{"compound": "Na3ScSi2O7", "space_group": "Pnma", "method": "r²SCAN+SOC", "VB spin splitting [meV]": 0.00, "valence-band spin-splitting constant [eV Å]": 0.00, "spin splitting of the conduction band [meV]": 0.00, "conduction band spin splitting parameter αc [eV Å]": 0.00}
{"compound": "Y4Ni4Ga", "space_group": "C2/m", "method": "r²SCAN", "Y 4d partial density of states at the Fermi level per eV per Y atom": 0.75, "Ni 3d partial density of states at the Fermi level per eV per Ni atom": 0.46, "Ga 4s partial density of states at the Fermi level per eV per Ga atom": 0.020, "Ga 4p partial density of states at the Fermi level per eV per Ga atom": 0.72}